At the WC level, Li2SeO [P6_3mc, hexagonal] shows a calculated electronic band gap of 0.00 eV. According to DFT (r2SCAN), V2AlC MAX phase [P63/mmc] (+2% uniaxial strain along [0001]) has an average transverse strain of -0.454 %. At the DFT (r2SCAN) level, CsPbBrCl2 perovskite [P4/mmm, tetragonal] (uniaxially strained by +2.25% along [001]) shows an electron effective mass m* of 0.24 m_0. According to DFT-PBEsol, IrCo2Pt [C2/m, monoclinic] has a V/N of 12.8 A^3/atom. According to MACE-MPA-0 (machine-learned potential), Si4GeC3 [P-43m] (+2% uniaxial strain along [111]) has a V/N of 12.9 A^3/atom. According to DFT (r2SCAN), FePtB2 [Amm2, orthorhombic] (at the lattice parameters of FeNiB2) has a DOS near EF (about ±0.2 eV) of 0.258 states/eV per atom, a mean carrier speed at the Fermi energy of 5.041 10⁵ m/s, a spin polarization around the Fermi energy of 6.79 % and a maximum spin magnetic moment on a single atom of 1.360 Bohr magnetons. At the DFT (r2SCAN) level, B2 RbI shows a D_calc of 4.048 g/cm3, a ⟨dNN⟩ of 3.839 Å, a cell length a of 4.433 Å and a mean distance between the rubidium site and the 8 closest atoms of 3.839 Å. Experimentally, RbI (NaCl type, Fm-3m) has a density of 3.55 g/cm³. According to WC, a 2D slab of ZrSSe has an electron effective mass m* of 0.40 m_0. At the DFT-PBEsol level, PtIr3GeSi3 [Pm, monoclinic] (uniaxially strained by +2.4% along [010]) shows a cell length a of 5.465 Å, a unit cell dimension b of 3.536 Å, a c-axis length of 6.102 Å, a D_calc of 13.07 g/cm3, a ⟨dNN⟩ of 2.419 Å and a shortest Si–neighbor distance in the first coordination shell of 2.392 Å. At the DFT-PBEsol level, LaY3O6 [Cm, monoclinic] shows a V/N of 13.9 A^3/atom. At the DFT-PBEsol level, Fe7Co [Im-3m, cubic] (-2% (001) biaxial strain) shows a DOS near EF (about ±0.2 eV) of 0.858 states/eV per atom, a spin polarization around the Fermi energy of 27.62 %, a maximum spin magnetic moment on a single atom of 2.305 Bohr magnetons, an E(ε) − E(0) of 9.203 meV/atom and a mean in-plane stress σ∥ (positive = tensile) of -6.379 GPa. According to DFT-PBE, ordered Mg0.5Hg0.5WO4 [P2, monoclinic] has an electron effective mass m* of 1.67 m_0. At the SevenNet-l3i5 (machine-learned potential) level, NaO3F [P213] (remark: without LO-TO splitting) shows an ω_max(Γ) of 1044 cm⁻¹. At the DFT-PBEsol level, CaCu5-type YNi5 shows a DOS near EF (about ±0.2 eV) of 1.033 states/eV per atom, a spin polarization around the Fermi energy of -22.03 % and a maximum spin magnetic moment on a single atom of 0.328 Bohr magnetons. According to DFT-PBEsol, SiC [P6_3/mmc, hexagonal] has a DOS near EF (about ±0.2 eV) of 0.118 states/eV per atom and an energy relative to the P3m1 phase of 707.7 meV/atom. At the DFT-PBE level, Mn2RhPd [P4/mmm, tetragonal] (remark: not the ground state) shows an E_f of -0.19 eV per atom.